First-principles data

CCHCHCCHO* → CCHCHC* + HCO* on Ir(111)
functional: rev-vdW-DF2
C-C distance in the transition state (breaking bond): 1.88 Å
magnitude of the transition state's imaginary frequency (rigid slab): 414 cm-1
net Bader charge on the adsorbate in the transition state: -0.90 e
zero-point correction to the forward barrier: -0.06 eV

gas-phase oxidative addition Pt(acac)2 + Si2H6 → Pt(SiH3)2(acac)2, acac: acetylacetonate
functional: transition-state theory with Eckart tunneling on PW6B95-D3(BJ)//ωB97X-D3(BJ)
remark: the same calculation in ωB97M-V missed its lab check on rates; may be far slower at low pressure
log10 of the rate constant in cm³ molecule⁻¹ s⁻¹ (100 °C, high-pressure limit): -28.8
log10 of the rate constant in cm³ molecule⁻¹ s⁻¹ (200 °C, high-pressure limit): -25.7
log10 of the rate constant in cm³ molecule⁻¹ s⁻¹ (300 °C, high-pressure limit): -23.6
log10 of the rate constant in cm³ molecule⁻¹ s⁻¹ (400 °C, high-pressure limit): -22.2

α-quartz SiO2(0001) surface with 9.7 geminal OH groups per nm², etch step (*O)2SiF(OH) + HF(g) → (*O)2SiF2 + H2O(g) (HF replacing OH), 1.44 nm² cell
functional: transition-state theory on rev-vdW-DF2//r2SCAN+rVV10
remark: r2SCAN+rVV10 missed its lab check on barriers
log10 of the rate of crossing the barrier in s⁻¹ (from the gas at 1 Torr, per free site, 25 °C): -5.4
log10 of the rate of crossing the barrier in s⁻¹ (from the gas at 1 Torr, per free site, 250 °C): -2.2
log10 of the rate of crossing the barrier in s⁻¹ (from the gas at 1 Torr, per free site, 600 °C): -0.5
log10 of the rate constant of crossing the barrier in s⁻¹ (from the adsorbed state, 25 °C): -3.5
log10 of the rate constant of crossing the barrier in s⁻¹ (from the adsorbed state, 250 °C): 3.2
log10 of the rate constant of crossing the barrier in s⁻¹ (from the adsorbed state, 600 °C): 6.7

a-InGaZnO4 (low density, 4.75 g/cc), In atom (bonded to 5 O and 1 H; to 5 O without the defect; 2.06 Å from the defect) at interstitial H (charge -1; as H on metal; nearest metals In at 1.9 Å, In at 2.1 Å, In at 2.8 Å, In at 2.8 Å and Zn at 2.9 Å)
functional: LAK on r2SCAN geometries
remark: such values missed their lab check, which had only other elements; a learned potential made the glass; the structure isn't a minimum in HSE06; usually not the lowest form at this charge
quadrupole coupling C_Q of ¹¹⁵In: 209 MHz

clean (110) surface of molybdenum, Cl atom (in Cl4W; bonded to W, and to Mo of the surface; one of 2 alike) of the adsorbed product of the step WCl5 → WCl4* + Cl*, coverage 0.89 per nm²
functional: r2SCAN on r2SCAN+rVV10 geometries
remark: the product may have lower forms
Bader charge of Cl (ground state): -0.61 e
Bader charge of Cl (with the core hole, counting its charge): -0.06 e
adsorbate's gain of Bader electrons with the core hole (which overstates the charge transfer): 0.71
range of the initial-state Cl 2p3/2 shifts over the like atoms (highest less lowest): 0.09 eV

reaction NiCp(NO)* → Ni(Cp)* + NO* on Ni(111)
functional: harmonic transition-state theory on r2SCAN+rVV10//rev-vdW-DF2
remark: the same calculation in rev-vdW-DF2 missed its lab check on barriers
log10 of the forward rate constant in s⁻¹ (200 °C): 8.1
log10 of the forward rate constant in s⁻¹ (300 °C): 9.1
log10 of the forward rate constant in s⁻¹ (400 °C): 9.7
log10 of the backward rate constant in s⁻¹ (300 °C, per site at unit coverages): 7.9
log10 of the reaction probability per collision from the gas (300 °C): 0.0

chlorinated m-HfO2(-111), Cl areal density 9.2 × 10¹⁴ cm⁻², reaction Hf(hfac)3* + Cl* → Hf vacancy + HfCl(hfac)3(g) at a top Hf atom (originally bonded to 4 O and 3 Cl), 1.31 nm² cell
functional: RPBE//r2SCAN+rVV10
remark: not checked against measurements; a state may be metastable; crowded by its periodic images; includes the strain of a crowded layer; may include a rearrangement of the surface
desorption energy of the etch product: -1.12 eV

gaseous IrCp(CO)2⁻, doublet, anion of: dicarbonyl(cyclopentadienyl)iridium
functional: ωB97X-D3(BJ)
zero-point energy: 2.667 eV